Q: What does HSE06 give for SrCa3As2 [Immm]?
A: The ΔE<sub>mix</sub> vs. I4/mmm Sr<sub>2</sub>As and I4/mmm Ca<sub>2</sub>As is 63.45 meV/atom.

Task: estimate the SCAN+rVV10 result for Sr7CaAs4 [C2/m].
Answer: ΔE<sub>mix</sub> vs. I4/mmm Sr<sub>2</sub>As and I4/mmm Ca<sub>2</sub>As -8.548 meV/atom